First-principles data

rSCAN predicts that W substituting for Zr in ZrTiN2 (R-3m) (25% W) has a D(E) averaged from about 0.4 eV below to about 0.4 eV above E_F of 0.412 states/eV per atom.
PBEsol predicts that the point defect La(Hf) in monoclinic VTi2HfO8 (P2, #3) (1 in 4) (remark: doubtful) has a substitution energy of 1.2 eV.
PBEsol gives monoclinic MoTiHf2C4 (C2/m, #12) a unit-cell parameter a of 10.45 angstrom, a cell length b of 3.148 angstrom, a c-axis length of 5.453 angstrom, a mass density of 10.32 g cm⁻³, a ⟨d_NN⟩ of 2.202 angstrom and a lattice angle β of the conventional cell of 100.1 deg.
LDA gives the neutral point defect V(Si) (site 1 of 4) in orthorhombic Si3C2Ge (Pmm2, #25) (24-atom cell) a D(E) averaged from about 0.4 eV below to about 0.4 eV above E_F of 0.141 states/eV per atom.
LAK predicts that the point defect N(O) in calcite-type ScBO3 (16.7% N) has a net μ_spin per cell of 1 μ_B and a largest atomic spin magnetic moment of 0.587 μ_B.
PBE predicts that a (010) slab of orthorhombic TiHf2CN2 (Imm2, #44) (9.0 Å film) has a D(E) averaged from about 0.2 eV below to about 0.2 eV above E_F of 0.271 states/eV per atom.
PET-OMAD-S (machine-learned potential) predicts that Ru3Rh (Cmcm) has a lowest zone-centre optic mode frequency (negative when imaginary) of 137.7 cm^-1.
PBEsol predicts that the neutral point defect H(i) in monoclinic NbTaO5 (Pm, #6) (28-atom cell) has a net μ_spin per cell of 1 μ_B and a largest atomic spin magnetic moment of 0.249 μ_B.
PBE predicts that a (100) slab of tetragonal Nb3B2 (P4/mbm, #127) (9.2 Å film) has a D(E) averaged from about 0.2 eV below to about 0.2 eV above E_F of 0.501 states/eV per atom.
r2SCANh gives the neutral point defect V(Al) (site 4 of 4) in trigonal Al2InN3 (P3m1, #156) (36-atom cell) a net μ_spin per cell of 2.995 μ_B and a largest atomic spin magnetic moment of 0.484 μ_B.
PBE gives the neutral point defect V(W) in hexagonal WSi2 (27-atom cell) a mean outward relaxation of the nearest neighbours around the defect of -0.060 angstrom and a largest displacement magnitude among host-lattice atoms of 0.125 angstrom.
PBE gives a (100) slab of tetragonal Fe2BaPAs (I4mm, #107) (7.8 Å film) (remark: doubtful) a ⟨d_NN⟩ of 2.430 angstrom, a film thickness measured between the outermost atomic centers of 6.145 angstrom and a min. internuclear distance of 2.134 angstrom.
PBE predicts that the point defect Ge(Ga) in rhombohedral AlGaLa2O6 (R-3, #148) (1 in 4) has a net μ_spin per cell of 0.999 μ_B and a largest atomic spin magnetic moment of 0.343 μ_B.
PBE gives a (010) slab of orthorhombic SnSi2CGe2 (Imm2, #44) (7.7 Å film) (remark: doubtful: it includes the strain energy of another functional's geometry) a γ_surf of 0.8 J m-2.
LAK predicts that the neutral point defect V(Bi) in demicheleite-(I) (BiSI) (24-atom cell, from the pure elements) (remark: doubtful: it includes the strain energy of another functional's geometry) has a formation enthalpy of 2.8 eV.
WC predicts that a (100) slab of monoclinic ZnMg4O5 (C2/m, #12) (8.6 Å film) has an E_vac − E_CBM of 4.0 eV.